Calculations on orthorhombic Zr₃Co₆Al₂In (space group Immm, #71) with DFT-r2SCAN yield an average volume per atom of 14.3 A^3/atom.
Calculations on tetragonal Cu₂MnSiSe₄ (space group I4̄2m, #121) (biaxial ε_∥ = +1.6%, (001) plane) with SevenNet-0 (machine-learned potential) yield an E(ε) − E(0) of 1.990 meV atom⁻¹ and a mean in-plane stress σ_∥ (positive = tensile) of 0.909 GPa.
Calculations on tetragonal Ag₂Au₃Zn (space group P4/mmm, #123) with PET-OMat-S (machine-learned potential) (remark: without LO-TO splitting) yield an ω_max(Γ) of 162 cm⁻¹.
With DFT-PBEsol, we obtain for Ag2CdS4 (space group I41/a) (remark: without LO-TO splitting) an ω_max(Γ) of 355 cm⁻¹.